Simulation summary

Task: estimate the RPBE-D3//r2SCAN+rVV10 result for SiH3(NMe2) adsorbed on 4H-SiC(0001), with one H on each top Si atom (coverage 1.02 per nm², intact) (remark: not checked against measurements).
Answer: adsorption energy (negative if bound) -0.35 eV

Q: What does HSE06-D3//r2SCAN+rVV10 give for SiMe3Cl adsorbed on amorphous HfO2 with 6.7 F per nm² (undissociated, 0.84 molecules/nm²) (remark: not checked against measurements; one small patch, and a learned potential made the glass; the surface is metastable, as it has a lower form)?
A: The adsorption energy (negative if bound) is -1.12 eV.

Q: What does r2SCAN+rVV10 give for acetone adsorbed on amorphous SiO2 with 4.1 Si-CH3 per nm² (undissociated, 0.69 molecules/nm²) (remark: not checked against measurements; one small patch, and a learned potential made the glass; at best metastable, as a reacted form is lower in r2SCAN+rVV10)?
A: The adsorption energy (negative if bound) is -0.51 eV.

Task: estimate the r2SCAN+rVV10//rev-vdW-DF2 result for ZrI3 adsorbed on Si-terminated ZrSi2(021) (axes c < a < b) (remark: the same calculation in rev-vdW-DF2 missed its lab check).
Answer: adsorption energy (negative if bound) -3.95 eV and formation energy (against Zr(s), HI(g) and H2(g)) -6.73 eV

Q: What does r2SCAN+rVV10//rev-vdW-DF2 give for Br atom adsorbed on Mo(110) at a B precoverage of 23.2 nm⁻² (supercell area of 1.12 nm²) (remark: the same calculation in rev-vdW-DF2 missed its lab check on clean surfaces)?
A: The adsorption energy (negative if bound) is -2.81 eV and the change in adsorption energy from the clean surface (positive if weaker) is 1.43 eV.

Task: estimate the RPBE//rev-vdW-DF2 result for the adsorbate cyclo[C(CH$_{3}$)CH$_{2}$CH$_{2}$CH$_{2}$CH] on an Al$_{3}$Sc(111) slab with Al and Sc both in the terminating layer (remark: the same calculation in rev-vdW-DF2 missed its lab check).
Answer: adsorption energy (negative if bound) 0.19 eV and formation energy (against CH4(g) and H2(g)) 6.16 eV

Q: What does ωB97M-V//r2SCAN+rVV10 give for MoCl$_{5}$ adsorbed on the clean MgO(100) surface (undissociated, 0.71 molecules/nm²) (remark: not checked against measurements; a bond of the surface opens)?
A: The adsorption energy (negative if bound) is -2.94 eV.

Q: What does r2SCAN+rVV10//rev-vdW-DF2 give for SiBr$_{2}$Cl$_{2}$* on Si-terminated TiSi$_{2}$(021) (C49 phase, cell with a < c < b) (remark: the same calculation in rev-vdW-DF2 missed its lab check)?
A: The adsorption energy (negative if bound) is -0.42 eV and the formation energy (against HCl(g), SiH4(g), HBr(g) and H2(g)) is -3.63 eV.

Task: estimate the r2SCAN+rVV10//rev-vdW-DF2 result for cyclo[C(CH3)(SiI3)CHCHCHCH] adsorbed on Si-terminated PtSi(011) (axes b < a < c) (remark: the same calculation in rev-vdW-DF2 missed its lab check).
Answer: adsorption energy (negative if bound) -2.28 eV and formation energy (against CH4(g), SiH4(g), HI(g) and H2(g)) 2.89 eV

Q: What does rev-vdW-DF2//r2SCAN+rVV10 give for SbI3 adsorbed on hydroxylated α-Al2O3(0001), with 15.3 bridging OH per nm² (coverage 0.73 per nm², intact) (remark: not checked against measurements)?
A: The adsorption energy (negative if bound) is -1.28 eV.

Q: What does rev-vdW-DF2 give for NH$_{3}$ adsorbed on the clean TaC(100) surface (undissociated, 0.78 molecules/nm²) (remark: the same calculation in r2SCAN+rVV10 missed its lab check)?
A: The adsorption energy (negative if bound) is -1.15 eV.

Q: What does rev-vdW-DF2 give for Ru(cymene)(chd) adsorbed on Ru(0001) precovered with 0.6 cymene per nm² (1.59 nm² cell, chd: 1,3-cyclohexadiene, cymene: p-cymene) (remark: this method missed its lab check on clean surfaces)?
A: The adsorption energy (negative if bound) is -1.49 eV and the change in adsorption energy from the clean surface (positive if weaker) is 0.34 eV.